ordered Si0.5Ge2.5N4 (R-3m) by PET-OMat-S+D3(BJ) (machine-learned potential) => K0 227 GPa
AlSb by PBE+D3(BJ) => K0 56 GPa [observed: bulk modulus = 59.2 GPa]
AlIn2GaP4 (Pm) by r2SCAN => K0 78 GPa
ordered Si0.25Ge0.75 (P-4m2) by r2SCAN => K0 78 GPa
FePd2Co3Ni3 (P31m) by EAM (force field) => K0 158 GPa
InGaAl2O6 (R3) by MACE-MPA-0 (machine-learned potential) => K0 195 GPa
ordered K0.4Na0.6Cl (I4/mmm) by PBEsol => K0 21 GPa
TaNb2Sb (Ama2) by MACE-MPA-0 (machine-learned potential) => K0 214 GPa